Calculated properties

According to RPBE on rescaled r2SCAN geometries, F trapped at a vacancy of C in VC (Fm-3m) (remark: not checked against measurements; run without spin, though r2SCAN would give the crystal moments) has a common logarithm of the vacancy content per matrix atom that puts half of the F in F–vacancy complexes at 100 °C of -29.9, a common logarithm of the vacancy content per matrix atom that puts half of the F in F–vacancy complexes at 400 °C of -16.4 and a common logarithm of the vacancy content per matrix atom that puts half of the F in F–vacancy complexes at 800 °C of -10.1. According to r²SCAN, the V_Al–F complex in Ta2AlC (No. 194) (remark: not checked against measurements) has a common logarithm of the vacancy content per matrix atom that puts half of the F in F–vacancy complexes at 100 °C of -16.4, a common logarithm of the vacancy content per matrix atom that puts half of the F in F–vacancy complexes at 400 °C of -9.5 and a common logarithm of the vacancy content per matrix atom that puts half of the F in F–vacancy complexes at 800 °C of -6.3.